Within r2SCAN+rVV10//rev-vdW-DF2, the elementary step RuCl4* + AlCl2* → AlCl3* + RuCl3* on Al/Ru-terminated RuAl(110) (remark: the same calculation in rev-vdW-DF2 missed its lab check; the energy of spin polarization is rev-vdW-DF2's; close to its periodic image, so may depend on the cell's size; the saddle is only one stage's, and another may be higher; DFT didn't follow the whole path; the slab's lower magnetic state isn't used) is found to have an activation energy relative to the separately adsorbed reactants of 0.85 eV. Within RPBE//rev-vdW-DF2, the reaction Rh(acac)(cod)* + H* → Rh(cod)* + Hacac* on Rh(211) (Hacac: acetylacetone (enol), acac: acetylacetonate, cod: 1,5-cyclooctadiene) (remark: a lower path, on which other bonds change too, may exist; the barrier may be far too high, as the path may not begin at the reactant's lowest pose; only an estimate, as no saddle converged) is found to have an activation energy relative to the separately adsorbed reactants of 0.72 eV.